Computed values

Formula	Symmetry	Case	Method	Electronic density of states near the Fermi level (within about 0.2 eV) [states/eV per atom]
trigonal S2 Se4 Zr3	P-3m1, No. 164	in the unit cell of Pt3S2Se4	rev-vdW-DF2	0.161